PBEsol predicts that Ru$_{2}$CoNi$_{2}$Al$_{5}$ (110) [P4/mmm, #123] (6.2 Å thick film) has a density of states within about 0.2 eV of the Fermi level of 0.648 states/eV per atom, a spin polarisation near the Fermi level of -4.13 % and a largest spin moment on one atom of 0.193 μB.

BLYP gives the (100) surface of PdIn2 [I4/mcm] (6.5 Å film) (remark: doubtful) a density of states within about 0.2 eV of the Fermi level of 0.465 states/eV per atom.

HSE06 predicts that Ti$_{3}$Mo$_{2}$Zn (101) [P4/mmm, #123] (6.0 Å thick film) (remark: doubtful: the average over energy may be far from the value at the Fermi level itself, and can even change the other way) has a density of states within about 0.2 eV of the Fermi level of 0.819 states/eV per atom.

PBEsol predicts that AuCu$_{2}$ (110) [I4/mmm, #139] (4.3 Å thick film) has a density of states within about 0.2 eV of the Fermi level of 0.352 states/eV per atom.

PBEsol predicts that VPdS$_{2}$ (11-20) [P-6m2, #187] (6.1 Å thick film) has a density of states within about 0.2 eV of the Fermi level of 0.650 states/eV per atom.

PBEsol predicts that Nb5Mo4Al [P4/mmm] has a density of states within about 0.2 eV of the Fermi level of 0.569 states/eV per atom, a shear modulus (Hill average) of 78.43 GPa, a Young's modulus (Hill average) of 209.2 GPa, an elastic constant C11 of 353.2 GPa, an elastic constant C12 of 144.8 GPa and an elastic constant C13 of 142.5 GPa.

optPBE-vdW predicts that Y$_{4}$Sc$_{3}$ [I4/mmm, #139] has a density of states within about 0.2 eV of the Fermi level of 1.669 states/eV per atom.

r2SCAN gives Li2NbF6 [P-31m] a density of states within about 0.2 eV of the Fermi level of 1.484 states/eV per atom.

WC gives BaHg$_{2}$ (110) [Imma, #74] (8.6 Å thick film) a density of states within about 0.2 eV of the Fermi level of 0.735 states/eV per atom.

PBEsol gives Mg$_{3}$Y$_{3}$PtPd$_{2}$ [P-62m, #189] a density of states within about 0.2 eV of the Fermi level of 0.746 states/eV per atom, a shear modulus (Hill average) of 23.97 GPa, a Young's modulus (Hill average) of 65.50 GPa, an elastic constant C11 of 111.4 GPa, an elastic constant C12 of 64.28 GPa and an elastic constant C13 of 71.14 GPa.

r2SCAN+rVV10 gives ScRhCoIn (110) [F-43m, #216] (4.4 Å thick film) a density of states within about 0.2 eV of the Fermi level of 0.841 states/eV per atom.

optPBE-vdW predicts that ScAgGe (11-20) [P-6m2, #187] (8.6 Å thick film) has a density of states within about 0.2 eV of the Fermi level of 0.594 states/eV per atom.

BLYP gives MgMnAu$_{2}$ (110) [P4/mmm, #123] (11.3 Å thick film) a density of states within about 0.2 eV of the Fermi level of 0.452 states/eV per atom, a spin polarisation near the Fermi level of -39.84 % and a largest spin moment on one atom of 4.080 μB.

WC predicts that a (100)-oriented film of CaNiPN (thickness: approx. 7 Å, indexing: ordered cell, substitution: Pb for outermost Ca) has a density of states within about 0.2 eV of the Fermi level of 0.422 states/eV per atom.

LDA gives a (100) film of MgZrSb (about 11 Å thick (on the ordered crystal's own axes), with In for the outermost Mg) a density of states within about 0.2 eV of the Fermi level of 0.577 states/eV per atom.

r2SCAN gives Mg$_{5}$Bi [R32, #155] a density of states within about 0.2 eV of the Fermi level of 0.454 states/eV per atom.

HSE06 predicts that Hf$_{2}$NiC (110) [Cmcm, #63] (16.4 Å thick film) has a density of states within about 0.2 eV of the Fermi level of 0.371 states/eV per atom.

rev-vdW-DF2 predicts that LaIr$_{4}$B$_{4}$ (001) [P4$_{2}$/n, #86] (5.9 Å thick film) has a density of states within about 0.2 eV of the Fermi level of 0.457 states/eV per atom.

r2SCAN+D3(BJ)-ATM gives the (11-20) surface of Ti4InSbN2 [P-6m2] (4.7 Å film) a density of states within about 0.2 eV of the Fermi level of 0.557 states/eV per atom.

AM05 predicts that BaAu$_{3}$Ge (100) [I4mm, #107] (11.9 Å thick film) has a density of states within about 0.2 eV of the Fermi level of 0.401 states/eV per atom.

vdW-DF3-opt2 gives CaAu2Si2 [I4/mmm] a density of states within about 0.2 eV of the Fermi level of 0.279 states/eV per atom.

r2SCAN predicts that Ti$_{2}$Nb$_{2}$CN$_{3}$ [C2/m, #12] has a density of states within about 0.2 eV of the Fermi level of 0.325 states/eV per atom.

LDA gives Y$_{3}$CoTe (110) [P2$_{1}$/m, #11] (6.9 Å thick film) a density of states within about 0.2 eV of the Fermi level of 1.105 states/eV per atom.

HSE06 predicts that a (010)-oriented film of BaSi$_{2}$ (barium disilicide) (thickness ~8 Å, La replacing the outermost Ba atoms) has a density of states within about 0.2 eV of the Fermi level of 0.229 states/eV per atom.

HSE12s+SOC gives SrPt$_{2}$InSb (100) [P2$_{1}$/m, #11] (9.4 Å thick film) a density of states within about 0.2 eV of the Fermi level of 0.404 states/eV per atom.

HSE06 gives V$_{4}$Ni$_{2}$P$_{3}$ (010) [Amm2, #38] (10.5 Å thick film) a density of states within about 0.2 eV of the Fermi level of 0.460 states/eV per atom.

WC gives ScAl$_{2}$ (11-20) [P6/mmm, #191] (8.9 Å thick film) a density of states within about 0.2 eV of the Fermi level of 0.596 states/eV per atom.

HSE06 predicts that Au$_{8}$Sb (100) [I4/mmm, #139] (8.9 Å thick film) (remark: doubtful) has a density of states within about 0.2 eV of the Fermi level of 0.248 states/eV per atom.

r2SCAN gives In$_{3}$Se$_{4}$ (110) [C2/m, #12] (3.8 Å thick film) (remark: doubtful: a missing or small moment may come from starting with too little spin, or none) a density of states within about 0.2 eV of the Fermi level of 0.797 states/eV per atom.

HISS predicts that MgLaSn (100) [P4/nmm, #129] (13.8 Å thick film) has a density of states within about 0.2 eV of the Fermi level of 0.601 states/eV per atom.

PBEsol predicts that a (010) film of Y3Si (about 14 Å thick) has a density of states within about 0.2 eV of the Fermi level of 1.235 states/eV per atom.

HSE06 gives V$_{3}$Mo (110) [Fm-3m, #225] (8.5 Å thick film) a density of states within about 0.2 eV of the Fermi level of 0.795 states/eV per atom.